Compound  System  Method  Remark  net number of Rh atoms deposited per unit area per cycle at 300 °C [atoms/nm²]  net number of Rh atoms deposited per unit area per cycle at 400 °C [atoms/nm²]
thermal ALD of Rh on Rh(100) from RhCp(CO)2, then H2  doses: 10 Pa for 2 s then 100 Pa for 10 s, with 5 s purges  a mean-field microkinetic model on r2SCAN+rVV10//rev-vdW-DF2 (worse than guessing on published processes)  this model missed its lab check; the precursor already loosens a ligand as it lands; the model has no sink for the precursor's carbon, so any that stays limits growth; self-limited growth  2.3  2.1